First-principles data

crystal	space group	case	functional	remark	result
(100) MoIr₄Cu₃Al₄ surface	C2	thickness t = 12.2 Å	vdW-DF	-	WF 4.47 eV
(001) Ba₂PN₃ surface	P1̄	thickness t = 12.5 Å	DFT (PBEsol)	-	γ_surf 0.82 J/m^2
Sb₂S₂Te	R3m	sheet, 2-layer	PBEsol+D3(BJ)-ATM	-	m_e* 0.13 m_e
BaMgAu2Ga	I-4m2	(100) surface, 6.6 Å film	DFT (r2SCAN)	-	WF 3.17 eV
SrV₃O₇	Pmmn	iron replacing vanadium (10-fold site), Fe doping level: 16.7%	rMGGAC	doubtful	cell spin magnetic moment 3 μB; maximum local spin moment 3.989 μB
In4Sb3Se	I-42m	neutral Se vacancy, 32-atom cell	DFT (PBEsol)	-	electronic DOS in a window of about ±0.4 eV centered on the Fermi energy 0.170 states/eV per atom
Fe3Pd5	P4/mmm	(110) surface, 5.7 Å film	HSEsol	-	electronic DOS in a window of about ±0.2 eV centered on the Fermi energy 0.331 states/eV per atom; maximum local spin moment 3.557 μB
Cu₃Si	Pmmn	iron replacing copper (site 1 of 2), 1 out of 24	DFT (PBEsol)	-	cell parameter a 4.061 Å; b 5.082 Å; cell parameter along the c axis 4.454 Å; average nearest-neighbor distance at the 12-coordinate dopant site 2.534 Å; volume change per atom -0.387 %
Fe2Co5Ni2Pd3	C2/m	-	hybrid DFT (HSE06)	doubtful: the cells may be in different spin or electronic states, so their differences needn't come from the stated change	magnetic moment 1.60 μ_B/atom
Ta2CrS6	C2/m	sheet, 1 layer	DFT (PBEsol)	doubtful: it includes the strain energy of another functional's geometry	formation energy -1.03 eV atom⁻¹
FeCo₂Ni₄	R3m	lithium replacing nickel (next to 3 Co and 9 Ni), Li doping level: 25%	r2SCAN+rVV10	-	electronic DOS in a window of about ±0.4 eV centered on the Fermi energy 0.806 states/eV per atom; spin polarization near the Fermi level -66.02 %; cell spin magnetic moment 8.505 μB; maximum local spin moment 2.894 μB
La₂FeSnO₆	R3̄	neutral antisite iron on the lanthanum sublattice, supercell of 40 atoms	DFT (r2SCAN)	not the ground state	average outward movement of the atoms coordinating the defect site -0.364 Å; largest displacement of a host atom 0.385 Å
(112̄0) Pt₂SnBi surface	P6̄m2	thickness t = 6.4 Å	optB86b-vdW	doubtful: it includes the strain energy of another functional's geometry	γ_surf 1.06 J/m^2
In₂GaSe₂S	P3m1	neutral antisite sulfur on the gallium sublattice (site 1 of 2), supercell of 36 atoms	MS-B86bl	-	cell spin magnetic moment 1 μB; maximum local spin moment 0.249 μB
Hg₂Zn₃S₅	Imm2	-	DFT (r2SCAN)	-	theoretical band-gap energy 1.03 eV
YGa3Al2	P-3m1	-	MACE-MPA-0 (machine-learned potential)	-	shear modulus (VRH average) 22.93 GPa; polycrystalline Young's modulus (Hill) 62.31 GPa; C11 113.0 GPa; C12 71.29 GPa; C13 50.85 GPa; C33 96.56 GPa
BaSrMgTaO₆	F4̄3m	neutral oxygen vacancy, supercell of 40 atoms	HISS	-	electronic DOS in a window of about ±0.4 eV centered on the Fermi energy 0.392 states/eV per atom
Mg₂ZnHgTe₄	Pm	-	hybrid DFT (HSE06)	-	mean atomic volume 32.8 Å³/atom
Zn2VO4	C2/m	(100) surface, 5.1 Å film	hybrid DFT (HSE06)	-	maximum local spin moment 0.881 μB
PtPd₆Ag	P4/mmm	nickel replacing platinum, 1 out of 4	DFT (PBEsol)	doubtful	cell spin magnetic moment 3.856 μB
IrB	P4/nmm	(100) surface, 4.3 Å film	DFT (PBEsol)	-	theoretical band-gap energy 0.00 eV
WMo₂Se₂Te₄	P6̄m2	antimony replacing tungsten, 1 out of 4	hybrid DFT (HSE06)	doubtful: the k-mesh, or the interpolation on it, may be too coarse	theoretical largest E_g near the Fermi energy 0.248 eV; cell spin magnetic moment 0.500 μB; maximum local spin moment 0.108 μB
Pd₁₂AuIn₃	P4/mmm	zinc replacing indium (site 2 of 2), 1 out of 6	DFT (r2SCAN)	-	cell parameter a 3.995 Å; cell parameter along the c axis 15.72 Å; average nearest-neighbor distance at the 12-coordinate dopant site 2.771 Å; volume change per atom -1.111 %
LiWF₆	Fm3̄m	calcium replacing lithium, 1 out of 4	hybrid DFT (HSE06)	doubtful: the average over energy may be far from the value at the Fermi level itself, and can even change the other way	electronic DOS in a window of about ±0.4 eV centered on the Fermi energy 0.361 states/eV per atom